First-principles data

bare α-Al2O3(0001), Al atom (in C2H5Al; bonded to C, and to 3 O of the surface) of reacted AlEt3 (split into C2H5Al (on O) and 2 × C2H5 (on Al)), coverage 0.73 per nm²; r2SCAN ΔSCF on r2SCAN+rVV10 geometries (remark: its lab check passed, but had no case like this; its calibration, in a metal, may not carry over; other products may be lower); core-level Al 2p3/2 binding energy (from the vacuum level of the adsorbate-free surface, calibrated to one measured line): 78.73 eV